## AlIn3P3As in Amm2
PBE+D3 results
remark: doubtful: it includes the strain energy of another functional's geometry
mixing energy relative to In4P3As and Al4P3As in the Amm2 structure: 23.92 meV atom⁻¹